Calculations on the (1 1 0) face of Bi$_2$O$_2$Se (bismuth oxyselenide) (C2/c, No. 15) (top layer Se, then Bi) with r2SCAN+rVV10 yield an outer atoms move out from slab middle (Se) of -0.29 Å.
Calculations on CuHg$_2$InS$_4$ (1 1 0) (Pmn2$_1$, No. 31) (top layer CuS, then HgS) with r2SCAN meta-GGA yield an outer atoms move out from slab middle (S) of 0.05 Å and an outer atoms move out from slab middle (Cu) of -0.66 Å.
Calculations on BaCa$_2$MgSi$_2$O$_8$ (0001) (P-3, No. 147) (top layer a half layer of BaO$_2$, then Si) with r2SCAN meta-GGA yield an outer atoms move out from slab middle (Ba) of 0.05 Å and an outer atoms move out from slab middle (O) of -0.07 Å.
Calculations on trigonal GST124 (0001) (top layer Te, then Sb) with r2SCAN+rVV10 yield an outer atoms move out from slab middle (Te) of -0.01 Å.
With r2SCAN meta-GGA, we obtain for the (001) surface of CaY2S4 (Pnma) (ending in S over Y) an outer atoms move out from slab middle (S) of -0.04 Å.
Calculations on the (100) surface of CaSb2O4 (C2/m) (ending in Sb over SbO2) with r2SCAN+rVV10 yield an outer atoms move out from slab middle (Sb) of 0.01 Å.
Calculations on TlFe$_2$S$_3$ (1 0 -1) (P2$_1$/m, No. 11) (top layer Tl, then S) with r2SCAN meta-GGA yield an outer atoms move out from slab middle (Tl) of -0.51 Å.
Calculations on FeV$_3$O$_8$ (0 1 0) (Cm, No. 8) (top layer FeV$_3$O$_8$, then FeV$_3$O$_8$) with r2SCAN+U yield an outer atoms move out from slab middle (Fe) of -0.06 Å.